Calculated properties

Formula	Symmetry	Method	Result
Cs2Se	Fdd2	r²SCAN+rVV10	electrons per atom (filled shells, Cs 5p) 6.0; band centre from the valence band top (filled shells, Cs 5p) -8.57 eV; electrons per atom (filled shells, Se 4p) 5.4; band centre from the valence band top (filled shells, Se 4p) -0.27 eV
tetragonal Ba8P5H	I-4, #82	r²SCAN+rVV10	electrons per atom (filled shells, Ba 5p) 6.0; band centre from the valence band top (filled shells, Ba 5p) -13.01 eV; electrons per atom (filled shells, P 3p) 5.0; band centre from the valence band top (filled shells, P 3p) -0.76 eV; electrons per atom (filled shells, H 1s) 1.6; band centre from the valence band top (filled shells, H 1s) -2.75 eV
La2Pd2Bi	P4/mbm	r²SCAN+rVV10	electrons per atom (filled shells, La 5d) 2.0; band centre from the Fermi level (filled shells, La 5d) -2.48 eV; electrons per atom (filled shells, La 4f) 0.2; band centre from the Fermi level (filled shells, La 4f) -1.97 eV; electrons per atom (filled shells, Pd 4d) 9.3; band centre from the Fermi level (filled shells, Pd 4d) -3.30 eV
tetragonal MoRhPdPt	P4mm, #99	r2SCAN	electrons per atom (filled shells, Pt 5d) 8.9; band centre from the Fermi level (filled shells, Pt 5d) -3.87 eV
monoclinic CaNiAl3	P21/m, #11	r2SCAN	electrons per atom (filled shells, Ni 3d) 9.0; band centre from the Fermi level (filled shells, Ni 3d) -2.32 eV; electrons per atom (filled shells, Al 3p) 2.4; band centre from the Fermi level (filled shells, Al 3p) -3.14 eV
hexagonal Zr3NiAl3Ge2	P-62m, #189	r2SCAN	electrons per atom (filled shells, Zr 4d) 3.2; band centre from the Fermi level (filled shells, Zr 4d) -2.39 eV; electrons per atom (filled shells, Ni 3d) 8.9; band centre from the Fermi level (filled shells, Ni 3d) -2.49 eV; electrons per atom (filled shells, Al 3p) 2.2; band centre from the Fermi level (filled shells, Al 3p) -3.84 eV
trigonal RbCdSbI6	P312, #149	r²SCAN+rVV10	electrons per atom (filled shells, Sb 5p) 2.4; electrons per atom (filled shells, I 5p) 5.4; band centre from the valence band top (filled shells, I 5p) -1.40 eV
orthorhombic UB2C	Pmma, #51	r2SCAN	electrons per atom (filled shells, U 6d) 2.4; band centre from the Fermi level (filled shells, U 6d) -4.54 eV; electrons per atom (filled shells, U 5f) 2.8; band centre from the Fermi level (filled shells, U 5f) -1.15 eV; electrons per atom (filled shells, B 2p) 2.2; band centre from the Fermi level (filled shells, B 2p) -4.84 eV
Ba3Mg2Au4Ga2	P-3m1	r2SCAN	electrons per atom (filled shells, Ga 4p) 2.7; band centre from the Fermi level (filled shells, Ga 4p) -2.07 eV
monoclinic K2CuTe2	C2/m, #12	r²SCAN+rVV10	electrons per atom (filled shells, K 3p) 6.0; band centre from the Fermi level (filled shells, K 3p) -14.17 eV; electrons per atom (filled shells, Cu 3d) 9.8; band centre from the Fermi level (filled shells, Cu 3d) -2.58 eV; electrons per atom (filled shells, Te 5s) 1.8; band centre from the Fermi level (filled shells, Te 5s) -10.57 eV
Ba2Ag2Ga3	C2/m	r2SCAN	electrons per atom (filled shells, Ba 5p) 6.0; band centre from the Fermi level (filled shells, Ba 5p) -13.94 eV; electrons per atom (filled shells, Ag 4d) 9.8; band centre from the Fermi level (filled shells, Ag 4d) -5.04 eV; electrons per atom (filled shells, Ga 4s) 1.3; band centre from the Fermi level (filled shells, Ga 4s) -6.22 eV
triclinic C8H12Cd2O11	P-1, #2	r²SCAN+rVV10	electrons per atom (filled shells, Cd 4d) 10; band centre from the valence band top (filled shells, Cd 4d) -5.94 eV; electrons per atom (filled shells, H 1s) 0.5; band centre from the valence band top (filled shells, H 1s) -5.64 eV; electrons per atom (filled shells, C 2p) 2.4; band centre from the valence band top (filled shells, C 2p) -5.02 eV
orthorhombic LiTlNpSe3	Cmcm, #63	r²SCAN+rVV10	electrons per atom (filled shells, Tl 6s) 1.9; band centre from the valence band top (filled shells, Tl 6s) -4.19 eV; electrons per atom (filled shells, Tl 6p) 0.9; electrons per atom (filled shells, Np 6d) 2.3; electrons per atom (filled shells, Np 5f) 3.9; band centre from the valence band top (filled shells, Np 5f) -0.85 eV
orthorhombic V12MoAl3	Pmmm, #47	r2SCAN	electrons per atom (filled shells, V 3d) 4.0; band centre from the Fermi level (filled shells, V 3d) -1.44 eV; electrons per atom (filled shells, Mo 4d) 5.5; band centre from the Fermi level (filled shells, Mo 4d) -2.28 eV; electrons per atom (filled shells, Al 3p) 2.6; band centre from the Fermi level (filled shells, Al 3p) -2.63 eV
monoclinic AgZn8Ga2	C2/m, #12	r2SCAN	electrons per atom (filled shells, Ag 4d) 9.8; band centre from the Fermi level (filled shells, Ag 4d) -5.78 eV; electrons per atom (filled shells, Zn 3d) 10; band centre from the Fermi level (filled shells, Zn 3d) -7.93 eV; electrons per atom (filled shells, Ga 4s) 1.6; band centre from the Fermi level (filled shells, Ga 4s) -6.76 eV
cubic CaYZnAl	F-43m, #216	r2SCAN	electrons per atom (filled shells, Y 4d) 2.4; band centre from the Fermi level (filled shells, Y 4d) -1.87 eV; electrons per atom (filled shells, Zn 3d) 10; band centre from the Fermi level (filled shells, Zn 3d) -7.33 eV; electrons per atom (filled shells, Al 3p) 3.0; band centre from the Fermi level (filled shells, Al 3p) -1.60 eV
monoclinic Li2PbThTe4	P2/m, #10	r²SCAN+rVV10	electrons per atom (filled shells, Te 5s) 1.7; band centre from the valence band top (filled shells, Te 5s) -10.53 eV; electrons per atom (filled shells, Te 5p) 4.6; band centre from the valence band top (filled shells, Te 5p) -2.02 eV
Nb2CuC MAX phase	-	r2SCAN	electrons per atom (filled shells, Nb 4d) 4.1; band centre from the Fermi level (filled shells, Nb 4d) -2.96 eV; electrons per atom (filled shells, Cu 3d) 9.6; band centre from the Fermi level (filled shells, Cu 3d) -3.05 eV; electrons per atom (filled shells, C 2p) 3.2; band centre from the Fermi level (filled shells, C 2p) -4.56 eV
orthorhombic Ba2ZnSb	Amm2, #38	r²SCAN+rVV10	electrons per atom (filled shells, Ba 5p) 6.0; band centre from the Fermi level (filled shells, Ba 5p) -14.35 eV; electrons per atom (filled shells, Zn 3d) 10; band centre from the Fermi level (filled shells, Zn 3d) -7.32 eV; electrons per atom (filled shells, Sb 5s) 1.8; band centre from the Fermi level (filled shells, Sb 5s) -9.27 eV
Na2ScPuS4	P2/m	r2SCAN	electrons per atom (filled shells, Sc 3d) 1.5; electrons per atom (filled shells, Pu 6d) 2.1; electrons per atom (filled shells, Pu 5f) 5.3; band centre from the valence band top (filled shells, Pu 5f) -0.67 eV; electrons per atom (filled shells, S 3p) 4.8; band centre from the valence band top (filled shells, S 3p) -3.07 eV
monoclinic DyPtF7	P21/c, #14	r2SCAN	electrons per atom (filled shells, Dy 5d) 0.9; band centre from the valence band top (filled shells, Dy 5d) -4.02 eV; electrons per atom (filled shells, Pt 5d) 7.3; band centre from the valence band top (filled shells, Pt 5d) -3.22 eV; electrons per atom (filled shells, F 2p) 5.5; band centre from the valence band top (filled shells, F 2p) -3.36 eV
orthorhombic V4GaAl	Cmmm, #65	r2SCAN	electrons per atom (filled shells, Al 3p) 2.4; band centre from the Fermi level (filled shells, Al 3p) -2.84 eV
tetragonal La2AgZn3Sn4	P-4m2, #115	r2SCAN	electrons per atom (filled shells, La 5d) 2.2; band centre from the Fermi level (filled shells, La 5d) -2.73 eV; electrons per atom (filled shells, La 4f) 0.2; band centre from the Fermi level (filled shells, La 4f) -1.39 eV; electrons per atom (filled shells, Ag 4d) 9.8; band centre from the Fermi level (filled shells, Ag 4d) -5.58 eV
triclinic C7H14Cl2N6OS2	P-1, #2	r²SCAN+rVV10	electrons per atom (filled shells, N 2p) 3.8; band centre from the valence band top (filled shells, N 2p) -5.25 eV; electrons per atom (filled shells, S 3p) 3.9; band centre from the valence band top (filled shells, S 3p) -2.93 eV; electrons per atom (filled shells, Cl 3p) 5.7; band centre from the valence band top (filled shells, Cl 3p) -0.79 eV
tetragonal Ho5Ir3	P4/ncc, #130	r2SCAN	electrons per atom (filled shells, Ho 5d) 2.0; band centre from the Fermi level (filled shells, Ho 5d) -2.60 eV; electrons per atom (filled shells, Ir 5d) 8.1; band centre from the Fermi level (filled shells, Ir 5d) -2.77 eV
monoclinic BaCuO2 (barium cuprate)	C2/m, #12	r²SCAN+U	electrons per atom (filled shells, Ba 5p) 5.9; band centre from the valence band top (filled shells, Ba 5p) -10.72 eV; electrons per atom (filled shells, Cu 3d) 9.3; band centre from the valence band top (filled shells, Cu 3d) -3.53 eV; electrons per atom (filled shells, O 2p) 5.2; band centre from the valence band top (filled shells, O 2p) -2.07 eV
Ca2AuGa7	P4mm	r2SCAN	electrons per atom (filled shells, Au 5d) 9.6; band centre from the Fermi level (filled shells, Au 5d) -5.38 eV; electrons per atom (filled shells, Ga 4s) 1.1; band centre from the Fermi level (filled shells, Ga 4s) -6.67 eV; electrons per atom (filled shells, Ga 4p) 2.3; band centre from the Fermi level (filled shells, Ga 4p) -3.63 eV
tetragonal BaRhSn2Ge	I4mm, #107	r2SCAN	electrons per atom (filled shells, Sn 5p) 2.7; band centre from the Fermi level (filled shells, Sn 5p) -2.79 eV; electrons per atom (filled shells, Ge 4s) 1.6; band centre from the Fermi level (filled shells, Ge 4s) -8.15 eV; electrons per atom (filled shells, Ge 4p) 2.9; band centre from the Fermi level (filled shells, Ge 4p) -2.55 eV
tetragonal C8H24Ge4MnN2S10	I-4, #82	r²SCAN+rVV10	electrons per atom (filled shells, Ge 4s) 1.2; band centre from the valence band top (filled shells, Ge 4s) -10.53 eV; electrons per atom (filled shells, Ge 4p) 1.5; band centre from the valence band top (filled shells, Ge 4p) -4.18 eV; electrons per atom (filled shells, C 2p) 3.1; band centre from the valence band top (filled shells, C 2p) -6.36 eV
monoclinic KBaGdMo3O12	C2, #5	r2SCAN	electrons per atom (filled shells, K 3p) 6.0; band centre from the valence band top (filled shells, K 3p) -10.46 eV; electrons per atom (filled shells, Ba 5p) 5.9; band centre from the valence band top (filled shells, Ba 5p) -9.81 eV; electrons per atom (filled shells, Gd 5d) 1.1; band centre from the valence band top (filled shells, Gd 5d) -2.85 eV
orthorhombic KLiUTe3	Cmcm, #63	r²SCAN+rVV10	electrons per atom (filled shells, K 3p) 6.0; band centre from the valence band top (filled shells, K 3p) -13.96 eV; electrons per atom (filled shells, U 6d) 2.5; electrons per atom (filled shells, U 5f) 2.9; band centre from the valence band top (filled shells, U 5f) -0.63 eV; electrons per atom (filled shells, Te 5s) 1.7
C6H13Cl2NO2PtS	P-1	r²SCAN+rVV10	electrons per atom (filled shells, C 2p) 3.1; band centre from the valence band top (filled shells, C 2p) -4.84 eV; electrons per atom (filled shells, O 2p) 4.6; band centre from the valence band top (filled shells, O 2p) -3.49 eV; electrons per atom (filled shells, S 3p) 2.4; band centre from the valence band top (filled shells, S 3p) -6.23 eV